Ba3GaTiN4 in C2/c | r²SCAN | total magnetic moment per atom 0.00 μ_B/atom